- double-layer WSSe with AbA BcB stacking order and S-terminated outer surfaces (planes S, W, Se, Se, W, S), bottom-up stacking notation, uppercase anions: optB86b-vdW (remark: not checked against measurements; sensitive to the choice of valence shells) interlayer distance between facing atomic planes 3.244 Å
- Si–Br bond rupture by F⁻(aq) in the post-halogen-etch silicon model cluster SiH(SiH3)2–Br, associative attack at 1 molar etchant, with 3 more water molecules included explicitly: PBE0-D3(BJ)/SMD//B3LYP-D4 (remark: this method missed its lab check) Gibbs free energy of the reactant complex relative to the separated reactants at 25 °C 37.0 kJ mol⁻¹, ΔG(separated reactants → intermediate adduct) at 25 °C -32.6 kJ mol⁻¹, Gibbs free energy of the product complex relative to the separated reactants at 25 °C -40.8 kJ mol⁻¹
- cyclo[CH2CH2CH2CH2CH2CH2CH2CH2]* → cyclo[CH2CH2CH2CH2CH2CH2CH2CH]* + H* on Rh(111): rev-vdW-DF2 (remark: not checked against measurements) reaction energy E_rxn, non-interacting separate adsorbates 0.10 eV
- the aqueous cleavage of the Si-N bond of Si(NH2)3-NHSiH3 (a cluster model of silicon nitride) by acetic acid, 3 further explicit waters, etchant at 1 mol/L, associative path: PBE0-D3(BJ)/SMD//B3LYP-D4 (remark: this method missed its lab check) Gibbs free energy of the reactant complex relative to the separated reactants at 25 °C -2.8 kJ mol⁻¹, G(TS1) − G(separated reactants) for Si–O bond formation with H transfer at 25 °C 33.6 kJ mol⁻¹, ΔG(INT1, adduct) at 25 °C relative to separated reactants -9.6 kJ mol⁻¹, ΔG(TS2, 2 H transfers) vs. separated reactants at 25 °C 5.0 kJ mol⁻¹, ΔG(IM2) relative to isolated reactants (adduct, T = 25 °C) -47.1 kJ mol⁻¹, free energy of the Si–O bond-forming transition state TS3 relative to the isolated reactants at 25 °C 6.5 kJ mol⁻¹
- Pca2₁ HfO2, (011) film under 0% biaxial strain, lowest of the unconstrained polarization-reversal paths found, 32 f.u. reversed: HSE06 on r2SCAN+rVV10 geometries (remark: not checked against measurements) polarization reversal barrier 53.5 meV per formula unit
- gaseous (bis(trimethylsilyl)amido)diethylindium (InEt2(hmds)), Si atom (bonded to N and 3 C; one of 2 alike), isolated, in vacuum: r2SCAN on r2SCAN+rVV10 geometries Bader atomic charge q(Si) in the electronic ground state 2.87 e, Si Bader charge (core-hole state, incl. hole charge) 2.22 e
- gas-phase reaction CH3NCHC(CH2)OH → CH2CCHNCH2 + H2O: RPBE//PBE0-D3(BJ) (remark: not checked against measurements) ΔrH(298 K) 122.0 kJ mol⁻¹
- benzotriazole adsorbed on fluorinated α-Al2O3(0001), with 15.3 bridging F per nm², adsorbed without dissociation, 0.73/nm²: rev-vdW-DF2//r2SCAN+rVV10 (remark: not checked against measurements) adsorption energy (negative if bound) -0.46 eV
- polar orthorhombic Hf0.5Zr0.5O2 (space group 29) with a cation-site Ti fraction of 9.38%, fully relaxed, single Zr15Hf14Ti3O64 SQS: HSE06 hybrid DFT (remark: not checked against measurements) a lattice parameter 5.276 Å, b-axis length 5.014 Å, c lattice parameter 5.058 Å
- gaseous BCl2(PH3)⁺, singlet, cation of: dichloro(phosphine)boron: ωB97X-D3(BJ) B Hirshfeld charge 0.17 e, q_Hirshfeld per Cl atom 0.07 e, Hirshfeld charge of the phosphine ligand 0.68 e
- Au4 cluster adsorbed on clean GaN(10-10), best structure from the search, no reaction with the substrate: GGA-PBEsol (remark: the same calculation in r2SCAN+rVV10 missed its lab check; a larger cell may hold a lower, longer shape) cluster binding energy per atom vs. separated adatoms on the surface (positive = bound) 0.86 eV, binding energy of one atom to the rest of the adsorbed cluster, relative to an isolated adatom (positive if bound) 1.38 eV, E_f/atom, referenced to the bulk metal 0.76 eV, per-atom atomization energy of the supported cluster, to free atoms and the bare surface 2.97 eV, fragmentation energy, N → 2 + 2 atoms, both fragments adsorbed 0.60 eV
- Si(001)-2×1, otherwise covered with H, at −1.5% in-plane strain, reaction Cl* + H* → HCl(g) (recombinative desorption) at the two atoms of one dimer (Si-Cl and Si-H), 2.29 nm² slab cell: HSE06-D3(BJ)//r2SCAN+rVV10 (remark: not checked against measurements) ΔE to the non-interacting products (reaction energy) 3.03 eV, energy change of reaction up to the adsorbed products 2.71 eV, desorption energy of the gaseous product 0.32 eV
- host-network oxygen near the interface of a-InGa3Zn2O8 covered by a-Al2O3, 1.9 Å into the amorphous Al2O3 from interface 1, total charge +1, reaction: O-H → H on another O, sought towards the channel's middle: HISS (remark: one path at one site in one model; may include a change elsewhere in the stack; not checked against measurements) forward activation energy 1.08 eV, reverse activation energy 0.67 eV, EFS − EIS 0.41 eV
- Ge(110) with a single hydrogen atom chemisorbed on each first-layer germanium atom, etch step (*Ge)(*GeH)2GeH + HF(g) + H2O(g) → (*Ge)(*GeH)GeHF + *GeH2 + H2O(g) (HF breaking the Ge-Ge chain bond, with H2O as the proton's relay), periodic slab with a lateral area of 1.36 nm²: RPBE//r2SCAN+rVV10 (remark: not checked against measurements) energy change on co-adsorbing the two unreacted molecules (negative means bound) -0.27 eV, reaction energy from separated reactants to separated products 1.00 eV, energy of the adsorbed products relative to the separated reactants 0.96 eV, desorption energy of the gas-phase product 0.04 eV
- 3C-silicon carbide, hydrogen in an interstitial position, BTE-RTA, T = 300 K, q = -1, n_def = 1e20 cm⁻³, carrier-phonon scattering not included: PBEsol (partly with r2SCAN force constants) + T-matrix and Boltzmann transport (remark: the same calculation in r2SCAN missed its lab check on dopants that give free carriers; the defect's scattering is probably a little low; may not be converged in the phonon mesh) phonon frequency at 50% cumulative lattice thermal conductivity 4.0 THz, Λph at 50% cumulative κph 830 nm
- clean surface of InGaZnO4 in the amorphous phase, C atom (in C4H10In; bonded to 3 H and C; one of 2 alike) of reacted InEt3 (split into C4H10In (on O) and C2H5 (on In)), adsorbed at an areal density of 0.86/nm²: PBEsol ΔSCF on r2SCAN+rVV10 geometries (remark: its lab check passed, but had no case like this; one small patch, and a learned potential made the glass; other products may be lower) binding energy Eb of the carbon 1s level with respect to the vacuum level of the surface without adsorbates (calibrated to one measured line) 290.53 eV